DFT-r2SCAN run on Au8Zn2Al [C2/m, no. 12] finished: nearest-neighbour Au–Al distance = 2.61 Å, nearest-neighbour Au–Zn distance = 2.64 Å
r2SCAN+U run on Bi2MgVO6 [P21/c, no. 14] finished: nearest-neighbour V–O distance = 1.86 Å, nearest-neighbour Mg–O distance = 2.07 Å, nearest-neighbour Bi–O distance = 2.27 Å